First-principles data

At the GGA-PBE level, Pb<sub>3</sub>ZrSn<sub>2</sub>O<sub>9</sub> (Cmm2, #35) (at the lattice parameters of Pb<sub>3</sub>ZrTi<sub>2</sub>O<sub>9</sub>) shows a mean distance to the nearest neighbour of 2.094 Å and a mean distance from the Sn site to its first shell of neighbours of 1.977 Å.
At the r2SCAN+D3(BJ) level, In4Se3S (P3m1) (+4.5% shear strain between [11-20] and [0001]) shows a mean distance to the nearest neighbour of 2.613 Å, a shortest distance from S to its first shell of neighbours of 2.549 Å and a longest distance from S to its first shell of neighbours of 2.551 Å.
According to GGA-PBE, TiMoN2 (P-6m2) (+1.6% biaxial strain in the (0001) plane, other dimensions held) has a mean distance to the nearest neighbour of 2.174 Å, a shortest distance from Mo to its first shell of neighbours of 2.163 Å and a longest distance from Mo to its first shell of neighbours of 2.163 Å.
At the GGA-PBE level, rhombohedral LaAlO3 (R-3c) (on the lattice of DyAlO3) shows a mean distance to the nearest neighbour of 1.998 Å and a mean distance from the La site to its 3 nearest neighbours of 2.493 Å.
According to GGA-PBE, an ultrathin sheet of ScVTe<sub>10</sub> (in-plane strain: +0.8%, biaxial) has a mean distance to the nearest neighbour of 2.856 Å, a height between the outermost atoms of 5.381 Å, a shortest distance from V to its first shell of neighbours of 2.841 Å and a longest distance from V to its first shell of neighbours of 2.859 Å.
At the GGA-PBEsol level, Ru<sub>3</sub>NiSi<sub>4</sub> (Pm, #6) (at the lattice parameters of Pt<sub>3</sub>NiSi<sub>4</sub>) shows a mean distance to the nearest neighbour of 2.420 Å and a mean distance from the Ru site to its 10 nearest neighbours of 2.622 Å.
According to PBE+D3(BJ), trigonal ordered AlTe0.25Se0.25S0.5 (P3m1, #156) (cell parameters taken from Ga4TeSeS2) has a mean distance to the nearest neighbour of 2.444 Å and a mean distance from the Al site to its 4 nearest neighbours of 2.476 Å.
According to rev-vdW-DF2, Sn<sub>3</sub>Si<sub>3</sub>C<sub>4</sub>Ge<sub>2</sub> (P3m1, #156) (+1% uniaxial deformation along [1-100], cell otherwise fixed) has a mean distance to the nearest neighbour of 2.089 Å, a shortest distance from C to its first shell of neighbours of 1.797 Å and a longest distance from C to its first shell of neighbours of 2.105 Å.
According to GGA-PBEsol, ZnHfO<sub>3</sub> (R3c, #161) (+3% shear deformation between [11-20] and [0001]) has a mean distance to the nearest neighbour of 1.999 Å, a shortest distance from Zn to its first shell of neighbours of 1.982 Å and a longest distance from Zn to its first shell of neighbours of 2.003 Å.
According to r2SCAN meta-GGA, Ni3Sn2Sb2 (C2/m) (on the lattice of Ni3Sn2Bi2) has a mean distance to the nearest neighbour of 2.633 Å and a mean distance from the Sb site to its 5 nearest neighbours of 2.700 Å.
At the GGA-PBEsol level, Zn<sub>4</sub>Te<sub>3</sub>S (P-43m, #215) ((001)-plane biaxial strain: -2.4%, cell clamped out of plane) shows a mean distance to the nearest neighbour of 2.429 Å, a shortest distance from Te to its first shell of neighbours of 2.571 Å and a longest distance from Te to its first shell of neighbours of 2.573 Å.
According to GGA-PBE, PbSrTi<sub>2</sub>O<sub>6</sub> (Pmm2, #25) (at the lattice parameters of BaSrTi<sub>2</sub>O<sub>6</sub>) has a mean distance to the nearest neighbour of 2.030 Å and a mean distance from the Pb site to its 12 nearest neighbours of 2.885 Å.